[PBEsol] AuNaSr2O4 in #123: mean electron mass = 0.65 m_e
[PBEsol] InAgSe2 in #84, uniaxial strain ∥ [100]: +1%: mean electron mass = 0.40 m_e
[HSE06+D3(BJ)] C12H12N2Te2 in #2, at 6 GPa: mean electron mass = 0.69 m_e
[PBEsol] Ba2Lu2S5 in Ima2: mean electron mass = 0.40 m_e
[HSE06] Zr2Pt2GaBi in I-42d: mean electron mass = 0.73 m_e
[TASK] SiO2 in #14: mean electron mass = 0.59 m_e; vs experimental value: SiO2 (amorphous): electron mass 0.5 m_e (film, tunnelling effective mass, thermally grown thin oxide, Fowler-Nordheim tunnelling)
[GFN1-xTB (tight binding)] B4SbAsP2 in #6, applied [010]–[001] shear of +1.5%: mean electron mass = 0.53 m_e
[r2SCAN+D4] C4H6O2 in P21/c, at 6 GPa (remark: doubtful): mean electron mass = 5.73 m_e
[PBEsol] ordered ZnPbS0.5SeTe0.5 in #38 (remark: doubtful): mean electron mass = 0.32 m_e
[HLE16] LiNbO3-type TiMgO3 (remark: doubtful): mean electron mass = 2.27 m_e
[rSCAN] Xe in Im-3m: mean electron mass = 0.45 m_e
[PBEsol+D3(BJ)+SOC] C3H12TlN in #160, at 3 GPa (remark: doubtful): mean electron mass = 2.44 m_e
[PBEsol] GaTlF6 in #148, +3% biaxial strain in (0001), no Poisson relaxation: mean electron mass = 0.55 m_e
[PBEsol] Au2ZnSiSe4 in Pmn21, -2% uniaxial strain along [001]: mean electron mass = 0.22 m_e
[r2SCAN] tetragonal Zn3P2, uniaxial strain ∥ [001]: -1.2%: mean electron mass = 0.17 m_e
[SCAN+rVV10] CdAu2GeS3Se in #8: mean electron mass = 0.31 m_e
[LDA] ordered AlAs0.2Sb0.8 in #82 (remark: doubtful): mean electron mass = 0.34 m_e
[OFR2] GeTiO3 in #99, at 8 GPa (remark: doubtful): mean electron mass = 1.00 m_e
[PBEsol] ordered Mg0.25Zn0.75Te in #215: mean electron mass = 0.10 m_e
[SCAN] LiAlSe2 in I-42d, -1.6% uniaxial strain along [100]: mean electron mass = 0.39 m_e
[LDA] Ga2AlB2N5 in Imm2: mean electron mass = 0.44 m_e
[TASK] C28H26Ge2 in #2: mean electron mass = 3.45 m_e
[vdW-DF2] C2H10N2S5 in P21212: mean electron mass = 1.28 m_e
[HSE06+D3] C8H10N2O6 in P1, at 3 GPa (remark: doubtful): mean electron mass = 3.50 m_e
[PBEsol] LaAlGeN2O2 in P3m1: mean electron mass = 0.43 m_e
[rev-vdW-DF2] GeSbF5 in #1 (remark: doubtful): mean electron mass = 1.35 m_e
[rVV10] C3H2F6O4S2 in #4, at 2 GPa (remark: doubtful): mean electron mass = 3.44 m_e
[r2SCAN] Ti3SrBa2O9 in #38: mean electron mass = 0.72 m_e
[LDA] RbTl2AsF6 in #225: mean electron mass = 0.76 m_e
[LDA] S in #20: mean electron mass = 0.58 m_e
[HSE06] MnCaBaO4 in #107, +1.5% uniaxial deformation along [001], cell otherwise fixed (remark: doubtful): mean electron mass = 0.44 m_e
[TM] Sr3PbO4 in Pm-3m: mean electron mass = 0.32 m_e